First-principles data

When K3Sr2AmO6 (C2/m) is calculated with r2SCAN shifted to the HSE06 gap, the n(589 nm, E ⊥ ab) is 1.85, the refractive index along the a axis at 589 nm is 1.92 and the RI at 589 nm (along b) is 1.92.
When Rb2EuCdBi2 (P-4m2) is calculated with r2SCAN+rVV10 shifted to the HSE06 gap, the index of refraction at 589 nm for light polarized perpendicular to the c-axis is 3.39 and the refractive index along the c axis at 589 nm is 3.38.